First-principles data

| crystal | system | method | remark | Voronoi cell volume of the Ni antisite atom [Å^3] |
|---|---|---|---|---|
| Ni substituting for Al at the coincidence interface of NiAl(110) with Si-terminated 3C-SiC(111) | lowest-energy site, 1 antisite per 1.16 nm², 10:14 surface-cell coincidence, twist 10.9°, SiC strain 1.4% and -0.6% | r2SCAN | an idealized interface, with no sites tried inside the SiC | 12.8 |